DFT results

Calculations on CsRb2LaF6 (C2/m) with r2SCAN+SOC yield a r2SCAN Eg w/ SOC of 6.30 eV.